Calculated properties

With PBEsol+U, we obtain for a (100)-oriented surface of Ni4GdAs2 [P4_2/mnm] (10.8 Å film) a DOS within ~0.2 eV of E_F of 0.965 states/eV per atom, a spin polarization around the Fermi energy of 1.28 % and a highest spin moment of any atom of 6.938 Bohr magnetons.
With r2SCAN, we obtain for a (100)-oriented surface of Al2ZnW [I-4m2] (3.7 Å film) a DOS within ~0.2 eV of E_F of 0.539 states/eV per atom.
With PBEsol, we obtain for a (001)-oriented film of Ni3Rh2 (about 13 Å thick ({110} on the underlying cubic axes), with Co for the outermost Ni) a DOS within ~0.2 eV of E_F of 1.375 states/eV per atom, a spin polarization around the Fermi energy of -22.14 % and a highest spin moment of any atom of 1.875 Bohr magnetons.
With r2SCAN, we obtain for NbRu2Fe [P4/mmm] a DOS within ~0.2 eV of E_F of 0.465 states/eV per atom, an average v_F of 4.008 10⁵ m/s, a spin polarization around the Fermi energy of -22.44 %, a VRH shear modulus G of 102.5 GPa, an E_VRH of 268.2 GPa and a C11 of 367.1 GPa.
Calculations on GaAu2Mg [P6_3/mmc] with MGGAC yield a DOS within ~0.2 eV of E_F of 0.215 states/eV per atom.
Calculations on a (110)-oriented surface of Pd4Pt [I4/m] (13.0 Å film) with r2SCAN+D3(BJ)-ATM+SOC yield a DOS within ~0.2 eV of E_F of 1.742 states/eV per atom.
Calculations on a (001)-oriented surface of Au4Sc [I4/m] (4.0 Å film) with r2SCAN+SOC yield a DOS within ~0.2 eV of E_F of 0.480 states/eV per atom.
Calculations on a (110)-oriented film of Pd3Ca2 (about 9 Å thick, with La for the outermost Ca) with PBEsol yield a DOS within ~0.2 eV of E_F of 0.406 states/eV per atom.
With r2SCAN+SOC, we obtain for a (101)-oriented surface of PdMg2 [I4/mcm] (4.2 Å film) (remark: doubtful) a DOS within ~0.2 eV of E_F of 0.430 states/eV per atom.
Calculations on a (100)-oriented surface of CoCaSi [P4/nmm] (9.7 Å film) with r2SCAN yield a DOS within ~0.2 eV of E_F of 0.786 states/eV per atom.
Calculations on a (0001)-oriented surface of In3Rh2 [P-3m1] (10.9 Å film) with LDA yield a DOS within ~0.2 eV of E_F of 0.555 states/eV per atom.
Calculations on a (101)-oriented surface of C11b PdTi2 (14.7 Å film) with r2SCAN+SOC yield a DOS within ~0.2 eV of E_F of 0.858 states/eV per atom.